Calculated properties

| compound | space group | case | method | result |
|---|---|---|---|---|
| Al$_4$N$_3$F$_3$(100) surface | No. 5 | 4.1 Å film | PET-MAD-S 1.6+D3(BJ) (machine-learned potential) | surface formation energy 2.25 J/m² |
| indium gallium aluminum oxide (InGa$_2$AlO$_6$) | No. 146 | - | DFT (PBE) | unit-cell edge length a 5.123 Å; c-axis length 13.80 Å |
| zinc metagermanate ilmenite(11$\bar{2}$0) surface | - | 5.0 Å film | vdW-DF | ionization potential 7.05 eV |
| GaAlPSb | P2221 | - | DFT (PBEsol) | computed band gap 0.35 eV |
| Sr2PtAgAs2 | P-6m2 | (11-20) surface, 4.3 Å film | PET-OMat-S (machine-learned potential) | surface formation energy 0.66 J/m² |
| HfZr2Ti2N5 | C2/m | Ta substituting for Zr, 16.7% Ta | DFT (PBE) | average DOS within approximately ±0.4 eV of the Fermi level 0.416 states/eV per atom |
| hafnium tungsten nitride (HfWN$_2$) | No. 25 | S$_\text{N}$ defect (next to 4 Hf and 2 W), 1 in 16 | optB88-vdW | average DOS within approximately ±0.4 eV of the Fermi level 0.123 states/eV per atom |
| magnesium zirconate(11$\bar{2}$0) surface | No. 161 | 10.7 Å film | PET-OMat-S (machine-learned potential) | surface formation energy 1.41 J/m² |